Simulation summary

PBEsol on HSE06 geometries run on Si₃N₄ on polar Al₀.₂₅Ga₀.₇₅N surfaces, N dangling bond (backed by two Si and one Ga) (charge -1; 1.1 Å into the amorphous Si3N4 from the interface at the metal face (0001) of Al0.25Ga0.75N; nearest its centre are N at 0.0 Å, Si at 1.7 Å and Si at 1.7 Å) in a stack (remark: atoms' shifts narrowly missed their lab check; one small model of the interface) finished: change in N 1s binding energy on introducing the defect (initial-state model, single-atom value, highest among 3 kinds of site 2.8 Å from the defect centre) = -0.55 eV, change in N 1s binding energy on introducing the defect (initial-state model, single atom, lower in value of 2 kinds of site 2.9 Å from the defect centre) = -0.59 eV, defect-induced N 1s core-level binding energy shift (initial-state approximation, mean of 2 atoms at 2.9 Å from the defect centre, higher-valued of 2 groups there) = -0.53 eV, initial-state shift in the 1s binding energy of one nitrogen atom caused by the defect centered 3.0 Å away = -0.45 eV, initial-state shift in the 2p binding energy of one silicon atom caused by the defect centered 3.1 Å away = -0.58 eV, initial-state shift in the 1s binding energy of one nitrogen atom caused by the defect centered 3.1 Å away = -0.46 eV